First-principles data

monoclinic La-Mg-Ni compound LaMg9Ni3 [No. 12] by r²SCAN -> formation energy from the elements -0.1 eV atom⁻¹
RbNi(CN)2Br [I4/mmm] by r²SCAN -> formation energy from the elements -0.4 eV atom⁻¹
Ba6IrPd [C2/m] by r²SCAN+rVV10 -> formation energy from the elements -0.3 eV atom⁻¹
Nb2C [Pbcn] by r²SCAN -> formation energy from the elements -0.6 eV atom⁻¹; vs observed: Nb2C (β): formation enthalpy = -195 kJ/mol (298.15 K)